Compound, Symmetry, System, Method, Calculated energy gap [eV]
CaHfN2, R-3m, P2/m order, DFT (PBEsol), 0.41